DFT results

According to r2SCAN, monoclinic O$_{24}$SiSr$_{23}$ in Cm has a bulk modulus of 84 GPa. According to r2SCAN, tetragonal AgMn$_2$Ru in I4/mmm has a bulk modulus of 137 GPa. At the r²SCAN+rVV10 level, rhombohedral MgSb$_8$ in R$\bar{3}$ shows a bulk modulus of 50 GPa. At the r²SCAN+U level, monoclinic Cu$_2$GdO$_4$ in C2/c shows a bulk modulus of 170 GPa.